Calculations on the reaction Hf(NMe2)4 → HfC8H24N4(H)* (in which the surface's O-H bond parts, with what it took from the surface in brackets; Hf(NMe2)4 = tetrakis(dimethylamido)hafnium) at a full inhibitor layer of octylphosphonic acid (bound by OctPO3H2 + OH* → PC8H17O3* + H* + H2O; 5.0 per nm²), less one molecule per cell, on amorphous HfO₂ surface bearing 6.7 OH groups per nm² (surface cell area 1.19 nm², p = 10 Pa) with transition-state theory on optB88-vdW//r2SCAN+rVV10 (remark: not checked against measurements; from a constrained structure, not a true saddle; one patch of a glass that a learned potential made; the final products' energy is unknown; the reference layer relaxed to a lower form; with estimated vibrations) yield a log10 of the site-normalized net reaction rate in s⁻¹ at 150 °C, with competing channels neglected of -38.8, a log10 of the site-normalized net reaction rate in s⁻¹ at 250 °C, with competing channels neglected of -32.4 and a log10 of the site-normalized net reaction rate in s⁻¹ at 350 °C, with competing channels neglected of -28.1.
Calculations on the reaction [CH3O]* + Mo(cht)(CO)3 → [CH3O]Mo(cht)(CO)2* + CO (Mo(cht)(CO)3 = tricarbonyl(cycloheptatriene)molybdenum) at a full inhibitor layer of trimethoxy(propyl)silane (bound by Si(nPr)(OMe)3 → SiC5H13O2* + CH3O*; 1.7 per nm²), less one molecule per cell, on bare TiN(100) (1.78 nm² cell, gas at 10 Pa) with transition-state theory on optB88-vdW//r2SCAN+rVV10 (remark: not checked against measurements; a spectator ligand has slipped on or left its metal; the separated products may be too high; with estimated vibrations) yield an Arrhenius activation energy for desorption of the gaseous product at 250 °C of 1.07 eV and a log10(k_des/s⁻¹) of the gaseous product at 250 °C of 6.6.
Calculations on the reaction Hf(OiPr)4 → Hf(OiPr)3* + OiPr* (Hf(OiPr)4 = tetraisopropoxohafnium) on clean Co(0001) surface (1.47 nm² periodic slab model) with RPBE//r2SCAN+rVV10 (remark: r2SCAN+rVV10 missed its lab check on barriers) yield an activation barrier from the adsorbed state of 0.59 eV and an apparent barrier (transition state vs. separated reactants) of 1.73 eV.
With transition-state theory on optB88-vdW//r2SCAN+rVV10, we obtain for the reaction GaCl3 → GaCl2* + Cl* at a full inhibitor layer of aniline (bound by aniline + OH* → C6H6N* + H2O; 4.5 per nm²) on amorphous Al₂O₃ surface bearing 7.2 OH groups per nm² (surface cell area 1.11 nm², p = 10 Pa) (remark: not checked against measurements; one patch of a glass that a learned potential made; the slab has a lower form; with estimated vibrations) a log10 of the rate constant from the adsorbed state in s⁻¹ at 250 °C of 2.6.
With r2SCAN+rVV10, we obtain for the reaction Si(NCO)4 → SiC4N4O4* (in which the surface's Si-N bond parts) on amorphous Si₃N₄, surface groups: 4.3 NH₂/nm² + 4.3 NH/nm² (1.16 nm² periodic slab model) (remark: its edge-sharing tetrahedra may be unusually reactive; one patch of a glass that a learned potential made; the reference surface relaxed to a lower form; the slab has a lower form; the surface rearranged as it relaxed) a N-Si distance of the bond formed in the reaction, in the product geometry of 1.76 Å, a C-N distance of the bond formed in the reaction, in the product geometry of 1.33 Å and a Si-O distance of the bond formed in the reaction, in the product geometry of 2.02 Å.
Calculations on the reaction O-H* + AlMe3 → O-AlMe2* + CH4 (AlMe3 = trimethylaluminium) on native-oxide model for ruthenium consisting of a disordered RuO₂ layer on Ru(0001) with 3.8 OH per square nanometre (1.57 nm² periodic slab model) with r2SCAN+rVV10 (remark: one patch of a glass that a learned potential made; the reference surface relaxed to a lower form) yield an Al-O distance of the bond formed in the reaction, in the product geometry of 1.79 Å.
Calculations on the reaction Ru(tmm)(CO)3 → Ru(tmm)(CO)2* + CO (Ru(tmm)(CO)3 = tricarbonyl(trimethylenemethane)ruthenium) at a full inhibitor layer of aniline (bound by aniline + OH* → C6H6N* + H2O; 3.3 per nm²), less one molecule per cell, on hexagonal-phase La₂O₃(0001) hydroxylated to 10.0 OH groups/nm² (surface cell area 1.20 nm², p = 10 Pa) with transition-state theory on r2SCAN+rVV10 (remark: not checked against measurements; the slab has a lower form; the surface has many forms, and lower ones may exist; with estimated vibrations) yield a log10 of the pre-exponential factor for the reaction from the adsorbed state in s⁻¹ at 250 °C of 12.3 and a log10 of the rate constant from the adsorbed state in s⁻¹ at 250 °C of -6.0.
With r2SCAN+rVV10, we obtain for RuO4 adsorbed on a full inhibitor layer of isopropanol (bound by iPrOH → C3H7O* + ½ H2; 3.4 per nm²) on bare Cu(111) (1.48 nm² cell) (remark: not checked against measurements; the inhibitors move aside, over an unknown barrier) an E_ads of the molecule (negative = bound) of -3.60 eV.
Calculations on the reaction O-H* + MoO2Cl2 → O-MoO2Cl* + HCl at a full inhibitor layer of aniline (bound by aniline + OH* → C6H6N* + H2O; 3.6 per nm²) on (0001) surface of wurtzite CoO bearing 5.7 bridging OH groups per square nanometre, representing cobalt native oxide (surface cell area 1.40 nm², p = 10 Pa) with transition-state theory on r2SCAN+rVV10 (remark: not checked against measurements; with estimated vibrations) yield a log10 of the site-normalized net reaction rate in s⁻¹ at 250 °C, with competing channels neglected of 4.2, a log10 of the site-normalized net reaction rate in s⁻¹ at 400 °C, with competing channels neglected of 4.2 and a log10 of the site-normalized net reaction rate in s⁻¹ at 550 °C, with competing channels neglected of 4.1.
With transition-state theory on rev-vdW-DF2//r2SCAN+rVV10, we obtain for the reaction MeSO3H → O3SMe* + H* (by O-H scission; MeSO3H = methanesulfonic acid) on bare Ru(0001) (1.01 nm² cell, gas at 10 Pa) (remark: this method missed its lab check on sticking probabilities; a lower, reacted state exists) a log10 of the rate constant from the adsorbed state in s⁻¹ at 250 °C of 13.0, a log10 of the reverse rate constant in s⁻¹ at 250 °C of -1.1 and a lg of the reactive collision probability at the surface at 250 °C of 0.0.
Calculations on the reaction MoCl5 → MoCl3* + Cl* + Cl* (in which further bonds part too) on hydroxylated wurtzite ZnO(0001), with 5.6 bridging OH per nm² (1.08 nm² cell) with rev-vdW-DF2//r2SCAN+rVV10 (remark: r2SCAN+rVV10 missed its lab check on barriers; a lower path may exist; includes a rearrangement of the surface; other bonds change too; the polar slab has an unscreened field) yield an activation barrier from the adsorbed state of 0.57 eV.
With transition-state theory on HSE06-D3(BJ)//r2SCAN+rVV10, we obtain for H2O adsorbed on a full inhibitor layer of butylphosphonic acid (bound by BuPO3H2 + OH* → PC4H10O3* + H2O; 1.4 per nm²) on amorphous WO3 with 4.1 OH per nm² (a model of tungsten's native oxide) (1.46 nm² cell, gas at 10 Pa) (remark: r2SCAN+rVV10 missed its lab check on layers' densities and losses; one patch of a glass that a learned potential made) a log10 of the equilibrium fractional coverage by the intact molecule at 250 °C, ignoring reactions of -6.8.
Calculations on the reaction O-H* + MoCp2H2 → O-MoH(C5H5)2* + H2 (MoCp2H2 = bis(cyclopentadienyl)dihydridomolybdenum) on amorphous Ta₂O₅ surface bearing 4.7 OH groups per nm² (surface cell area 1.27 nm², p = 10 Pa) with transition-state theory on r2SCAN+rVV10 (remark: not checked against measurements; a structure isn't fully relaxed; one patch of a glass that a learned potential made; the slab has a lower form) yield a log10 of the attempt frequency for desorption of the volatile product in s⁻¹ at 250 °C of 12.7 and a log10(k_des/s⁻¹) of the gaseous product at 250 °C of 12.9.
Calculations on the reaction OH* + Si(OH)(OtBu)3 → C12H27O4Si* + H2O (Si(OH)(OtBu)3 = tris(tert-butoxy)(hydroxy)silane) at a full inhibitor layer of (dimethylamino)trimethylsilane (bound by SiMe3(NMe2) + H* → SiC3H9* + C2H7N; 0.7 per nm²) on amorphous SiO₂ with a methylated surface, used as a model of SiOCH, having 2.8 Si-CH₃ and 1.4 OH per square nanometer (1.45 nm² periodic slab model) with r2SCAN+rVV10 (remark: one patch of a glass that a learned potential made; the slab may have a lower form) yield a reacting H-O distance at the transition state (shorter of two) of 1.08 Å, a larger reactive H-O separation at the transition state of 1.39 Å, a reacting Si-O distance at the transition state (shorter of two) of 1.75 Å and a larger reactive Si-O separation at the transition state of 2.06 Å.
With transition-state theory on r2SCAN+rVV10, we obtain for MoF6 adsorbed on a full inhibitor layer of butylphosphonic acid (bound by BuPO3H2 → PC4H10O3* + ½ H2; 5.9 per nm²), less one molecule per cell, on clean Mo(110) surface (surface cell area 1.54 nm², p = 10 Pa) (remark: not checked against measurements; each molecule is taken to wait as the bound ion; the adsorbed precursor is ionized, so this holds only at about one per cell; the reference layer relaxed to a lower form; with estimated vibrations) a log10 of the equilibrium fractional coverage by the intact molecule at 400 °C, ignoring reactions of 0.0.
Calculations on the reaction ZrCp(NMe2)3 → C11H22N3Zr* + H* (by C-H scission; ZrCp(NMe2)3 = (cyclopentadienyl)tris(dimethylamido)zirconium) at a full inhibitor layer of (dimethylamino)trimethylsilane (bound by SiMe3(NMe2) → SiC5H14N* + ½ H2; 2.0 per nm²) on bare W(110) (1.48 nm² cell) with r2SCAN+rVV10 yield a transition-state Bader charge of the reacting W atom of 0.13 e, a transition-state Bader charge of the reacting C atom of 0.33 e and a transition-state Bader charge of the reacting H atom of -0.31 e.
With r2SCAN+rVV10, we obtain for the reaction Ru(tmm)(CO)3 → Ru(tmm)(CO)2* + CO* (Ru(tmm)(CO)3 = tricarbonyl(trimethylenemethane)ruthenium) at a full inhibitor layer of 3-hexyne (bound by hexyne → C6H9* + ½ H2; 3.0 per nm²), less one molecule per cell, on clean Pt(111) surface (1.67 nm² periodic slab model) (remark: not checked against measurements; the top may be a constrained point on the way into the layer) an apparent barrier (transition state vs. separated reactants) of -0.37 eV and an inhibitor-induced shift in transition-state energy (inhibited minus uninhibited surface, each at its best site) of 3.33 eV.
With optB88-vdW//r2SCAN+rVV10, we obtain for the reaction Ru(EtCp)(dmpd) → RuC14H20* (in which its Ru-C bond parts; Ru(EtCp)(dmpd) = (2,4-dimethylpentadienyl)(ethylcyclopentadienyl)ruthenium) on amorphous MoO3 with 4.1 OH per nm² (a model of molybdenum's native oxide) (1.46 nm² cell) (remark: r2SCAN+rVV10 missed its lab check on barriers; a spin crossing wasn't calculated; an approximate top, which may be no true saddle; an electron probably moves on adsorption; its electronic state is in doubt; one patch of a glass that a learned potential made; the adsorbed molecule is an ion; the path was followed in a higher electronic state) an activation barrier from the adsorbed state of 0.72 eV.
Calculations on the reaction Ru(EtCp)2 → Ru(EtCp)* + EtCp* (Ru(EtCp)2 = bis(ethylcyclopentadienyl)ruthenium) on clean TiC(100) (surface cell area 1.21 nm², p = 10 Pa) with transition-state theory on r2SCAN+rVV10 (remark: this method missed its lab check on sticking probabilities; a structure isn't fully relaxed; crowded by its periodic images; with estimated vibrations) yield a log10 of the pre-exponential factor for the reaction from the adsorbed state in s⁻¹ at 250 °C of 12.7 and a log10 of the rate constant from the adsorbed state in s⁻¹ at 250 °C of -8.2.
Calculations on the reaction O-H* + Ru(EtCp)2 → O-Ru(EtCp)* + EtCpH (Ru(EtCp)2 = bis(ethylcyclopentadienyl)ruthenium) on OH/H₂O-terminated GaN(0001), with OH on 3/4 and H₂O on 1/4 of the topmost Ga atoms (1.05 nm² periodic slab model) with r2SCAN+rVV10 (remark: this method missed its lab check on barriers; a lower path may exist; the polar slab has an unscreened field; the slab has a lower form) yield an activation barrier from the adsorbed state of 2.40 eV and an apparent barrier (transition state vs. separated reactants) of 1.56 eV.